With RPBE at r2SCAN's lattice, we obtain for the Fe–N complex (Fe_Ga–N_i) in wurtzite gallium nitride (charge -1, Cs symmetry, local vibrational mode: the highest of 3, mainly a stretch of N-N) an ω_harm of 1107 cm⁻¹.

With DD-PBE0, we obtain for an O vacancy that has trapped two H in amorphous InGaZnO4 (mean over sites, Fermi level at the conduction band minimum, against ½O2 and ½H2) (remark: a learned potential made the glass; not checked against measurements) a defect formation energy, q = +2 of 3.49 eV.

Calculations on intact adsorbed SiMe3(NHSiMe3) on bare Si(100) slab with p(2×2) dimer buckling (coverage 0.85 per nm²) with r2SCAN on r2SCAN+rVV10 geometries (remark: at best metastable, as a reacted form is lower) yield an adsorbate-induced vacuum level shift relative to the adsorbate-free surface of -1.44 eV.

Calculations on substitutional Hf on the S site in freestanding 2H-WS2 monolayer with r2SCAN+rVV10 yield a favoured charge state q for EF in the middle of the gap of 0.00 e.

Calculations on cyclo[CH(SiCl2)CHCHCHCH](ads) → C5H5(ads) + SiCl2(ads) over Si-terminated TaSi2 (10-12) with harmonic transition-state theory on RPBE//rev-vdW-DF2 (remark: no saddle was found on the path) yield a log10 k_fwd (s⁻¹) at 200 °C of 7.5, a log10 k_fwd (s⁻¹) at 300 °C of 8.9, a log10 k_fwd (s⁻¹) at 400 °C of 9.8 and a log10 of the reverse rate constant in s⁻¹ at 300 °C, per site at unit coverages of 6.6.

With r2SCAN+rVV10, we obtain for a full inhibitor layer of CF3C2H4SH (bound by CF3C2H4SH + NH2* → C3H4SF3* + NH3) on amorphous Si3N4 with surface densities of 4.3 NH2 and 4.3 NH per nm² (1.16 nm² cell, 3.4 molecules per nm²) (remark: one patch of a glass that a learned potential made; the slab has a lower form; this layer may not form) a top of the occupied states of the slab on the absolute (vacuum) energy scale of -6.15 eV and a conduction band minimum of the slab relative to vacuum of -2.29 eV.

Calculations on an O atom (neighbours Ga at 1.82 Å (which has 3 O), Ga at 2.01 Å (5 O), In at 2.28 Å (6 O), Zn at 2.28 Å (4 O); 5.49 Å from the defect) at an O vacancy (charge +1; the missing O was bonded to 1 Ga and 3 Zn; nearest metals Zn at 2.1 Å, Zn at 2.2 Å, Zn at 2.5 Å, Ga at 2.5 Å and Ga at 3.1 Å) in a-InGaZnO (In:Ga:Zn = 1:3:6) with r²SCAN (remark: a learned potential made the glass; this form is never the stable one in HSE06) yield an atomic s spin population ρs in the PAW sphere of 0.003 electrons and a np↑ − np↓ within the atomic PAW sphere of 0.062 electrons.

Calculations on the reaction Rh(CH2CHCHCH2)(Cp)* → Rh(CH2CHCCH2)(Cp)* + H* on Rh(211) with rev-vdW-DF2 (remark: this method puts whole depositions too far uphill) yield a reaction energy for separately adsorbed reactants and products of -0.77 eV.

Calculations on N on O's site in amorphous In-Zn oxide (In:Zn = 2:1) (at an O site originally bonded to In at 2.13 Å, In at 2.17 Å, In at 2.18 Å, In at 2.24 Å) with r²SCAN (remark: a learned potential made the glass; not checked against measurements, and a related check on crystals missed; a single hole may be bound too weakly; one site in one model; in a larger cell the conduction band may take its electrons) yield a charge-state transition level (0/1−) under the CBM of 0.07 eV and a charge-state transition level (0/1−) referenced to the VBM of 0.64 eV.

With r2SCAN+rVV10, we obtain for NO on the unhydroxylated, clean rutile TiO2(110) slab (coverage 0.87 per nm², intact) (remark: not checked against measurements; depends on the slab's thickness) a binding energy to the surface (negative if bound) of -0.55 eV.

With HISS, we obtain for one added water molecule (whole or as two hydroxyls) in amorphous In-Zn oxide (In:Zn = 5:1) (at a site beside a void where it rests at charge 0 as two hydroxyls, with O bonded to Zn at 2.01 Å, Zn at 2.06 Å, In at 2.16 Å, and O bonded to In at 2.25 Å, In at 2.27 Å, In at 2.28 Å, Fermi level at the conduction band minimum, against water vapour) (remark: a learned potential made the glass; not checked against measurements, and a related check on crystals missed; without dispersion; one site in one model; includes a lasting rearrangement of the glass) a defect formation energy, q = 0 of -1.57 eV.

Calculations on solid Mo(C11H19N2)2(NtBu)O (C11H19N2 has SMILES CC(C)(C)c1cc(C(C)(C)C)[n-]n1) (molecular crystal, space group P-1, 2 formula units per primitive cell) with r2SCAN-D4//rev-vdW-DF2 (remark: the same calculation in rev-vdW-DF2 missed its lab check on differences between like compounds) yield a static-lattice sublimation energy of 138.7 kJ/mol, a ΔH_sub(298 K) estimated as ΔE_static − 2RT of 133.7 kJ/mol and a change in D4 dispersion energy on sublimation (static, gas minus crystal) of 104.0 kJ/mol.